Calculated properties

At the HSE06 level, BaSb2(PO4)4 [R-3] shows a computed band gap of 3.71 eV.
According to HSEsol, Ni2Y2O7 [Fd-3m] has a computed band gap of 1.93 eV.
At the HSE06 level, Cr3Co2O12 [R-3] shows a computed band gap of 3.17 eV.
According to HSE06, Al3LaCaS7 [P2_1] has a computed band gap of 3.80 eV.
According to HSE06, LaNd2TaO7 [Pnma] (remark: 4f levels left out) has a computed band gap of 5.18 eV.
According to HSE06, CdCuLiSiSe4 [I-4] has a computed band gap of 2.15 eV.
According to r²SCAN+rVV10, CdBeSeS [Cc] has a computed band gap of 2.52 eV.
According to r²SCAN+rVV10, Hg3Cd4O7HCl [C2/m] has a computed band gap of 1.06 eV.
At the r²SCAN level, ZnTeO4 [P4/m] shows a computed band gap of 1.45 eV.
According to r²SCANh, AuCdMgI5 [C2/m] has a computed band gap of 2.81 eV.
At the HSE06 level, EuB2O4 [R-3] shows a computed band gap of 2.27 eV.
According to HSE06, TlCuGaO4 [P21/m] has a computed band gap of 1.37 eV.